1. VTi11Si6 (P-31m, no. 162): r²SCAN mass per unit volume 4.65 g/cm3, energy above the convex hull of competing phases 79 meV per atom, E_coh 5.31 eV atom⁻¹, D(E_F) 0.32 per eV per atom
2. CsSc4GeO2Te2 (P4/mmm): r²SCAN mass per unit volume 4.76 g/cm3, energy above the convex hull of competing phases 68 meV per atom, E_coh 5.13 eV atom⁻¹, D(E_F) 0.27 per eV per atom
3. CrVO4-type indium phosphate (Cmcm, no. 63): r2SCAN+rVV10 mass per unit volume 4.85 g/cm3, energy above the convex hull of competing phases -70 meV per atom, E_coh 5.21 eV atom⁻¹ [measured: density = 4.9 g/cm³]
4. SnB3O6 (Pa-3, no. 205): GGA-PBEsol mass per unit volume 2.72 g/cm3, energy above the convex hull of competing phases 121 meV per atom
5. La23GdCu7MnO48 (Cm): r2SCAN+U mass per unit volume 6.46 g/cm3, energy above the convex hull of competing phases 24 meV per atom
6. zinc-blende beryllium telluride: r2SCAN+rVV10 mass per unit volume 5.06 g/cm3, energy above the convex hull of competing phases -461 meV per atom, E_coh 3.66 eV atom⁻¹ [measured: density = 5.09 g/cm³ (zincblende, calculated (X-ray) density), cohesive energy = 661 kJ/mol, or 3.43 eV per atom (heats of formation)]
7. W2Nb3Si3C (P63/mcm, no. 193): r2SCAN+rVV10 mass per unit volume 9.81 g/cm3, E_coh 7.13 eV atom⁻¹, D(E_F) 0.536 per eV per atom
8. Ti2TaC3 (Cmmm): r²SCAN mass per unit volume 8.25 g/cm3, energy above the convex hull of competing phases -2 meV per atom, E_coh 7.64 eV atom⁻¹, D(E_F) 0.25 per eV per atom
9. Ge5Se6 (C2/m, no. 12): r2SCAN+rVV10 mass per unit volume 5.67 g/cm3, energy above the convex hull of competing phases 88 meV per atom, E_coh 3.49 eV atom⁻¹, D(E_F) 0.36 per eV per atom
10. In2TiO5 (Cmcm): r2SCAN+rVV10 mass per unit volume 5.60 g/cm3, energy above the convex hull of competing phases 82 meV per atom, E_coh 5.44 eV atom⁻¹ [measured: In2TiO5 (Pnma): density = 6.25 g/cm³ (measured density)]
11. Hf5TiN6 (C2/m): r²SCAN mass per unit volume 12.56 g/cm3, energy above the convex hull of competing phases 39 meV per atom, E_coh 7.37 eV atom⁻¹, D(E_F) 0.32 per eV per atom
12. InNiPr (P-62m, no. 189): r²SCAN mass per unit volume 8.00 g/cm3, energy above the convex hull of competing phases 4 meV per atom, D(E_F) 0.96 per eV per atom
13. Zn2Ni13V3 (Cmmm, no. 65): r²SCAN mass per unit volume 8.79 g/cm3, energy above the convex hull of competing phases 40 meV per atom, E_coh 4.48 eV atom⁻¹, D(E_F) 0.69 per eV per atom
14. ZnCdMgS3 (Cc, no. 9): r2SCAN+rVV10 mass per unit volume 3.73 g/cm3, energy above the convex hull of competing phases 22 meV per atom, E_coh 3.46 eV atom⁻¹
15. Pb2Nb4Ta19 (P4/mmm, no. 123): r²SCAN mass per unit volume 14.79 g/cm3, energy above the convex hull of competing phases 33 meV per atom, E_coh 7.28 eV atom⁻¹, D(E_F) 1.17 per eV per atom
16. MoIrPt7 (Fmm2): LDA mass per unit volume 20.85 g/cm3, energy above the convex hull of competing phases 12 meV per atom, D(E_F) 0.99 per eV per atom
17. BiVO4 (bismuth vanadate) (Pbcn, no. 60): r²SCAN mass per unit volume 6.74 g/cm3, energy above the convex hull of competing phases 8 meV per atom, E_coh 5.16 eV atom⁻¹ [measured: density = 6.63 g/cm³ (pucherite, calculated from unit cell, X-ray)]
18. LaTlSe2 (R-3m, no. 166): r2SCAN+rVV10 mass per unit volume 6.57 g/cm3, energy above the convex hull of competing phases -4 meV per atom, E_coh 4.64 eV atom⁻¹
19. LiPN2 (I-42d): r2SCAN+rVV10 mass per unit volume 2.97 g/cm3, E_coh 4.70 eV atom⁻¹
20. ZrGeSb (P4/nmm, no. 129): r²SCAN mass per unit volume 7.46 g/cm3, energy above the convex hull of competing phases 2 meV per atom, E_coh 4.69 eV atom⁻¹, D(E_F) 0.32 per eV per atom
21. Li2SnTe3 (C2/m): r2SCAN+rVV10 mass per unit volume 5.36 g/cm3, energy above the convex hull of competing phases 66 meV per atom, E_coh 2.99 eV atom⁻¹, D(E_F) 0.17 per eV per atom
22. PrCoGe2 (Cmcm): r²SCAN mass per unit volume 7.61 g/cm3, energy above the convex hull of competing phases -18 meV per atom, D(E_F) 0.37 per eV per atom
23. ScGe (scandium monogermanide) (P63/mmc, no. 194): GGA-PBEsol mass per unit volume 4.77 g/cm3, energy above the convex hull of competing phases 131 meV per atom, D(E_F) 0.50 per eV per atom
24. In5Sc6S11 (P-3m1, no. 164): r2SCAN+rVV10 mass per unit volume 4.16 g/cm3, energy above the convex hull of competing phases 59 meV per atom, E_coh 4.87 eV atom⁻¹, D(E_F) 0.13 per eV per atom